Simulation summary

compound	symmetry	functional	remark	net spin moment [μ_B/atom]
Pm3Tm	P6_3/mmc	r2SCAN	4f moments left out	0.0
Li2Ba6Zn	Fmmm	LDA	-	0.0
Ba3InN	C2/m	r2SCAN	-	0.0
TiTe3	P21/m	r2SCAN+D4	-	0.0
TiTa2Nb2	R-3m	r2SCAN	-	0.0
Mg6AgIn3	P2_1/m	r2SCAN+rVV10	-	0.0
Y5Pd2	C2/c	r2SCAN	the magnetic order is undecided	0.0
La2SnTe	I4_1/amd	HSE06	-	0.0